Calculated properties

Compound & Case & Theory & Remark & Isotropic ¹⁴N hyperfine coupling a [MHz] & Axial ¹⁴N hyperfine coupling b (A∥ = a + 2b) [MHz] \\
\hline
AlN & germanium-germanium pair (Ge$_{\mathrm{Al}}$–Ge$_{\mathrm{Al}}$), charge -1, spin 1/2, about Cs symmetry, nucleus: N with 3 Al at 1.86 to 1.89 Å and 1 Ge at 2.03 Å, 4.34 Å from the atom with the most spin, mean of 2 alike & r²SCAN on HSE06 geometries & this charge is never the stable one; in a test radical the isotropic part was over 25% off the all-electron value & 19.6 & 1.93 \\